crystal, case, functional, remark, result
a-SiO2 with a surface OH coverage of 4.1 per nm², "reaction O-H* + Hf(MeCp)2Me(OMe) → O-Hf(MeCp)2(OMe)* + CH4 (Hf(MeCp)2Me(OMe) = methoxo(methyl)bis(methylcyclopentadienyl)hafnium) at a full inhibitor layer of acetic acid (bound by AcOH + OH* → C2H3O2* + H2O; 3.4 per nm²), less one molecule per cell,, 1.45 nm² periodic slab model", r²SCAN+rVV10, not checked against measurements; one patch of a glass that a learned potential made; the slab has a lower form, "ΔETS (vs. separated reactants) 0.05 eV; activation barrier from the adsorbed state 1.13 eV; transition-state destabilization by the inhibitor (positive if raised), inhibited minus uninhibited surface at their respective best sites 0.79 eV; reaction energy before product desorption, relative to the separated reactants -2.25 eV; reaction energy including product desorption, relative to the separated reactants -2.08 eV"
a-Al2O3 with a surface OH coverage of 7.2 per nm², "reaction O-H* + MoCl5 → O-MoCl4* + HCl at a full inhibitor layer of hexafluoroacetylacetone (enol) (bound by Hhfac + OH* → C5HO2F6* + H2O; 2.7 per nm²), less one molecule per cell,, 1.11 nm² periodic slab model", rev-vdW-DF2//r²SCAN+rVV10, not checked against measurements; one patch of a glass that a learned potential made; the slab has a lower form, "ΔETS (vs. separated reactants) 0.05 eV; activation barrier from the adsorbed state 0.62 eV; transition-state destabilization by the inhibitor (positive if raised), inhibited minus uninhibited surface at their respective best sites 1.06 eV; reaction energy before product desorption, relative to the separated reactants 0.01 eV; reaction energy including product desorption, relative to the separated reactants -0.29 eV"
a-SiO2 with OH:Si = 1:6 (Si36O75H6 cell), "reaction Si-OH + H2O → Si-OH + H2O of one molecule with one Si-OH bond, one site selected for a low-lying product, d(Si–O) = 1.62 Å, ∠Si–O–H = 116°, attacked Si with 4 O neighbors, leaving O with 1 H and 1 Si", r²SCAN+rVV10, "barely checked against measurements; the glass is a bond-switching model; probably about 0.2 eV too low, to judge by coupled cluster on molecules; leaves out any barrier to the bond's final parting", energy of the transition state with respect to the separated reactants (free molecule and glass) 0.83 eV; reaction barrier measured from the molecule's most stable state beside the bond 0.92 eV
Si3N4 (amorphous), "reaction Si-N + H2S → Si-SH + H-N of one molecule with one Si-N bond, lowest of all such bonds tested", r²SCAN+rVV10, "barely checked against measurements; a learned potential made the glass; probably about 0.2 eV too low, to judge by coupled cluster on molecules; the molecule may have easier ways to react", energy of the transition state with respect to the separated reactants (free molecule and glass) 3.30 eV